Simulation summary

[PBEsol] Si: the Si(001) surface with 1 O, 1 Si and 1 H added, structure fd48ff: E − E_start = -1.50 eV